Within LAK on r²SCAN geometries, an O atom (bonded to 2 In and 2 Ga; 2.86 Å from the defect) (the higher in coupling of 2 such) at an O vacancy holding one H (charge -1; as H on metal; the missing O was bonded to 3 In and 1 Zn; nearest metals Zn at 1.5 Å, Zn at 1.7 Å, Zn at 1.8 Å, Zn at 2.4 Å and Zn at 3.2 Å) in amorphous InGaZnO4 (remark: such values missed their lab check; a learned potential made the glass; metals trap two of the electrons, and in HSE06 such forms are almost never as stable as charge +1; includes a lasting rearrangement of the glass) is found to have a quadrupole coupling C_Q of ¹⁷O of 2.14 MHz. An O atom (bonded to 3 Ga; 2.68 Å from the defect) (the higher in coupling of 2 such) at an O vacancy holding one H (charge -1; as H on metal; the missing O was bonded to 3 Ga; nearest metals Ga at 1.1 Å, Ga at 1.6 Å, Ga at 2.5 Å, Ga at 3.1 Å and Ga at 3.4 Å) in Ga₂O₃ in the amorphous state was studied in r2SCAN meta-GGA (remark: such values missed their lab check; a learned potential made the glass; metals trap two of the electrons, and in HSE06 such forms are almost never as stable as charge +1), where its quadrupole coupling C_Q of ¹⁷O equals 5.36 MHz and its field-gradient asymmetry η equals 0.59.